Q: What does rev-vdW-DF2 give for W(110) with adsorbed cyclo-CH2CH2CH2CH2CH2CH?
A: The shortest C–W bond length between adsorbate and surface is 2.30 Å, the shortest H–W bond length between adsorbate and surface is 2.00 Å, the C–H bond length in the adsorbate is 1.17 Å and the d_max(C-C) within the adsorbate is 1.55 Å.